First-principles data

Formula, System, Theory, Remark, Result
"amorphous SiO2 bearing 4.1 OH per nm², with adsorbed WCl5", "molecular adsorption, coverage 0.69 nm⁻²", RPBE-D3//r2SCAN+rVV10, "the same calculation in r2SCAN+rVV10 missed its lab check; one small patch, and a learned potential made the glass; the surface is metastable, as it has a lower form", adsorption energy (negative if bound) -0.92 eV
HCOOH adsorbed on Mo(111), -, optB88-vdW//rev-vdW-DF2, the same calculation in rev-vdW-DF2 missed its lab check, "adsorption energy (negative if bound) -1.77 eV; formation energy (against H2O(g), CH4(g) and H2(g)) 0.14 eV"
"SiMe3(NMe2) adsorbed on fluorinated α-Al2O3(0001), with 15.3 bridging F per nm²", "coverage 0.73 per nm², intact", HSE06-D3//r2SCAN+rVV10, not checked against measurements, adsorption energy (negative if bound) -0.58 eV
"β-Si3N4(0001) surface bearing 6.0 NH2 and 6.0 NH per nm², with adsorbed SO2", "molecular adsorption, coverage 0.67 nm⁻²", rev-vdW-DF2//r2SCAN+rVV10, not checked against measurements, adsorption energy (negative if bound) -0.60 eV
AlMe3-adsorbed Si(111) slab with one Cl atom on each top Si atom, "molecular adsorption, coverage 0.87 nm⁻²", CCSD(T)-corrected RPA+rSE//r2SCAN+rVV10, "not checked against measurements; counts from the monomer, though the vapour can be largely dimers; at best metastable, as a reacted form is lower in r2SCAN+rVV10", adsorption energy (negative if bound) -0.36 eV
"amorphous HfO2 bearing 6.7 OH per nm², with adsorbed TiCl4", "molecular adsorption, coverage 0.84 nm⁻²", HSE06-D3//r2SCAN+rVV10, "not checked against measurements; one small patch, and a learned potential made the glass; a bond of the surface opens", adsorption energy (negative if bound) -2.45 eV
AlMe2Cl adsorbed on bare Ta(110), "coverage 0.81 per nm², intact", r2SCAN+rVV10, "this method missed its lab check; counts from the monomer, though the vapour can be largely dimers; at best metastable, as a reacted form is lower in r2SCAN+rVV10", adsorption energy (negative if bound) -2.38 eV
H2O adsorbed on bare Ru(0001), "coverage 0.99 per nm², intact", vdW-DF2, the same calculation in r2SCAN+rVV10 missed its lab check, adsorption energy (negative if bound) -0.44 eV